Simulation summary

CaH2 (calcium dihydride) (space group #225), ε_biax = +1% in the (001) plane / HSE06 / calculated band gap 1.1 eV